Calculated properties

Within TASK, SnGeC2 [Cm] (+1% biaxial strain in the (001) plane, other dimensions held) is found to have an electron effective mass of 0.18 m₀.
ordered K2Te0.75Se0.25 [No. 221] was studied in WC, where its electron effective mass equals 0.31 m₀.